GGA-PBE gives trigonal Zn3CdS2Se2 (space group P3m1, No. 156) (-2.4% uniaxial strain along [1-100]) an average transverse strain of 0.722 %. PET-OMat-S (machine-learned potential) predicts that Sn2GeSi3N8 (space group Pm) has a Debye temperature (elastic) of 515.1 K. GGA-PBE predicts that Ruddlesden-Popper HfSr2O4 (-0.8% biaxial strain in the (100) plane) has an E_strain of 1.985 meV/atom and a mean in-plane stress σ∥ (positive = tensile) of -2.385 GPa. LDA predicts that K2TaNbO6 (space group R3m) (-1.5% biaxial strain in the (0001) plane) has a unit-cell parameter a of 5.497 Å, a cell length c of 13.85 Å and a density of 6.160 g cm⁻³. GGA-PBE predicts that tetragonal Ti2PbBaO6 (space group P4/mmm, No. 123) has a V/N of 12.8 Å^3/atom. PET-OMAD-S+D3(BJ) (machine-learned potential) gives monoclinic Ga7P4Sb3 (space group Cm, No. 8) (Cm order with 48% unlike pairs) an E − E(Cm order, 52% unlike pairs) of -1.838 meV/atom. SCAN predicts that tetragonal HfSc2SrO6 (space group P4/mmm, No. 123) (at 3 GPa) has a computed Eg (direct) of 2.002 eV. GW (G0W0@LDA) gives trigonal Sr3O2Se (space group P-3m1, No. 164) a computed Eg (direct) of 3.070 eV. RPBE gives orthorhombic Al2TlKH8 (space group Cmmm, No. 65) (remark: doubtful) an effective mass of electrons of 0.41 m0. MACE-MPA-0 (machine-learned potential) gives rhombohedral magnesium tin nitride (MgSnN2) (space group R3m, No. 160) an isotropic shear modulus μ (Hill approximation) of 56.62 GPa, an isotropic Young's modulus in the Voigt–Reuss–Hill (VRH) scheme of 148.2 GPa, a C11 of 219.8 GPa, a C12 of 91.65 GPa, a C13 of 70.16 GPa and a C33 of 258.3 GPa. PET-OMAD-S (machine-learned potential) gives GaY3N4 (space group P-43m) an isotropic shear modulus μ (Hill approximation) of 29.13 GPa, an isotropic Young's modulus in the Voigt–Reuss–Hill (VRH) scheme of 81.05 GPa, a C11 of 151.2 GPa, a C12 of 111.1 GPa and a C44 of 37.45 GPa. GGA-PBE predicts that monoclinic PbS2O5 (space group P21/c, No. 14) (+2% biaxial strain in the (001) plane) has a computed band gap Eg of 3.65 eV. GGA-PBEsol gives AuGaSeTe (space group P4/mmm) a density of 8.873 g cm⁻³, a mean nearest-neighbour distance of 2.788 Å, a unit-cell parameter a of 3.985 Å, a cell length c of 5.576 Å and a mean bond length between the Au site and its 13 nearest neighbours of 3.431 Å. r²SCAN predicts that gallium antimonide (GaSb) (-0.8% uniaxial strain along [001]) has an E_strain of 0.337 meV/atom and a uniaxial stress (tension positive) of -0.481 GPa. MACE-MPA-0+D3(BJ) (machine-learned potential) predicts that LiBaTiNbO6 (space group F-43m) has a lowest optical phonon frequency at Γ (imaginary shown as negative) of -239.1 cm⁻¹. SevenNet-0 (machine-learned potential) predicts that monoclinic AlGa3As2P2 (space group Cm, No. 8) (remark: without LO-TO splitting) has a highest-frequency Γ mode without LO–TO splitting of 383 cm⁻¹. GGA-PBE predicts that beta-germanium(IV) nitride (space group P63/m, No. 176) (-1.5% biaxial strain in the (0001) plane) has a unit-cell parameter a of 8.035 Å, a cell length c of 3.147 Å, a density of 5.170 g cm⁻³, a mean nearest-neighbour distance of 1.846 Å, a shortest N–neighbor distance in the first coordination shell of 1.840 Å and a longest N bond length in the first coordination shell of 1.856 Å. In experiments on unstrained Ge3N4 (rhombohedral, R-3), the density is 5.25 g/cm³ (pycnometry). In experiments on unstrained Ge3N4 (β, P63/m), a = 8.038, c = 3.074 Å. BLYP gives NbTi3Si2Ge2 (space group Pmmm) a heat of formation of -0.25 eV per atom. r²SCAN predicts that cubic perovskite CuLaO3 (started as Pm-3m) has a heat of formation of -2.28 eV per atom. GGA-PBEsol predicts that trigonal Al2Mo3Ti3C4 (space group P3m1, No. 156) has a heat of formation of -0.53 eV per atom. SevenNet-0 (machine-learned potential) gives monoclinic Ni6PtCo3Fe2 (space group Pm, No. 6) (-2% biaxial strain in the (010) plane) an E_strain of 5.054 meV/atom and a mean in-plane stress σ∥ (positive = tensile) of -3.716 GPa. r2SCAN+D3(BJ) gives hexagonal zinc(II) selenide (ZnSe) (space group P63/mmc, No. 194) (remark: doubtful) a density of states within about 0.2 eV of the Fermi energy of 0.033 states/eV per atom. GFN1-xTB (tight binding) predicts that tetragonal SnSi2 (space group I-4m2, No. 119) (-1.6% biaxial strain in the (110) plane) has an E_strain of 4.005 meV/atom and a mean in-plane stress σ∥ (positive = tensile) of -1.602 GPa. HSE06@PBE predicts that monoclinic Sn2Ge2SSe2Te (space group Pm, No. 6) (at 3 GPa) (remark: doubtful: the step to a band edge, which was taken from another method's bands, may not hold here) has a computed band gap Eg of 0.50 eV.